{"formula": "monoclinic AgCuIn2Te2Se2", "sg": "C2, #5", "case": "(001) slab", "xc": "r²SCAN+rVV10", "surface energy γ [J/m²]": 0.46}
{"formula": "rhombohedral In3AsSe3", "sg": "R3m, #160", "case": "(01-12) slab", "xc": "r²SCAN+rVV10", "surface energy γ [J/m²]": 0.31}